{"formula": "interstitial O near the interface of orthorhombic Hf0.5Zr0.5O2(100) on amorphous SiO2", "case": "1.3 Å into the amorphous SiO2 from interface 1, bonded to 1 O + 1 Si at charge 0, bonded to 1 Hf + 1 Si at charge -2", "xc": "HSE06 hybrid DFT", "remark": "one site in one model; a metastable level; this method missed its lab check", "(-1/-2) charge transition level above the a-SiO₂ VBM [eV]": 2.08, "conduction band minimum of amorphous SiO₂ minus the (-1/-2) charge transition level [eV]": 5.39}
{"formula": "AlH(Me-amd)* → AlH* + Me-amd* over Co(0001)", "case": "Me-amd: N,N'-dimethylacetamidinate", "xc": "r²SCAN+rVV10//rev-vdW-DF2", "remark": "the same calculation in rev-vdW-DF2 missed its lab check", "intrinsic activation energy of the surface step, from the adsorbed reactant [eV]": 0.96}